First-principles data

According to MACE-MPA-0 (machine-learned potential), orthorhombic Cu2HgSnSe2Te2 [Fmm2] has a volume of 28 Å³ per atom.
According to MACE-MPA-0 (machine-learned potential), orthorhombic BaPd2Al5 [Immm] has a volume of 20 Å³ per atom.
According to r2SCAN, trigonal Cu2ZrAs2 [P-3m1] has a volume of 17 Å³ per atom.
At the r2SCANh level, rhombohedral KNa2Au3As2 [R-3m] shows a volume of 24 Å³ per atom.
At the PET-OMat-S (machine-learned potential) level, CrAs2 [Cmc21] shows a volume of 15 Å³ per atom.
According to GAM, tetragonal TaVSi2AsP [P4mm] has a volume of 14 Å³ per atom.
According to PBEsol, monoclinic Y4GaScN6 [C2/m] has a volume of 13 Å³ per atom.
At the PBEsol level, Ba3Ru2ZnO9 [P-3m1] shows a volume of 13 Å³ per atom.
According to PBEsol, hexagonal Sr2AgPdNi8 [P-6m2] has a volume of 15 Å³ per atom.
According to PBEsol, NaAg3ZrSe2S2 [Cmm2] has a volume of 25 Å³ per atom.
According to PBEsol, Mg3Au2In [P4/mmm] has a volume of 19 Å³ per atom.
According to MS0, orthorhombic In3GaAl2P6 [C222] has a volume of 23 Å³ per atom.
At the SevenNet-0 (machine-learned potential) level, tetragonal Ag2BiO4 [I41/a] shows a volume of 14 Å³ per atom.
At the r2SCAN level, MgPd2Sb [Fm-3m] shows a volume of 17 Å³ per atom.
According to PBEsol, tetragonal Zr8NbMoGa6 [I-42m] has a volume of 18 Å³ per atom.
According to SevenNet-l3i5 (machine-learned potential), Ag3Au2In [P1] has a volume of 19 Å³ per atom.